Calculated properties

[PBE+D3] Sc3CrO6 [R-3] (remark: the highest polar mode's): zone-center transverse-optic mode frequency ωTO = 616 1/cm
[AM05] beta-SiC: zone-center transverse-optic mode frequency ωTO = 788 1/cm [experiment: zone-centre TO phonon = 796 cm⁻¹ (3C, bulk value)]
[PBEsol] zinc blende GaAs [F-43m]: zone-center transverse-optic mode frequency ωTO = 263 1/cm [experiment: zone-centre TO phonon = 268.7 cm⁻¹]
[r2SCAN] tetragonal GaAgS2 (remark: the highest polar mode's): zone-center transverse-optic mode frequency ωTO = 360 1/cm